{"formula": "the gas-phase protolysis Ni(CH2CHCH2)2 + HI → Ni(CH2CHCH2)I + CH3CHCH2", "xc": "ωB97X-D3(BJ)", "d(Ni-C) for the reacting bond of reactant 1 [Å]": 1.97, "Mayer bond order of the reacting Ni-C bond in the first reactant": 1.75, "Hirshfeld partial charge on the Ni atom of the first reactant [e]": 0.10, "d(H–I) of the reacting bond in the second reactant [Å]": 1.61, "BO_Mayer(H–I) of the reacting bond in reactant 2": 0.99}